Calculated properties

Task: estimate the Boltzmann equation in r²SCAN+U result for spinel ZnFe2O4 (Fd-3m) (temperature: 300).
Answer: mean phonon Γ/ω at room temperature (r2SCAN+U BTE) 1.86 % and relative contribution of phonon coherences to the lattice thermal conductivity at room temperature (BTE, r2SCAN+U) 2.99 %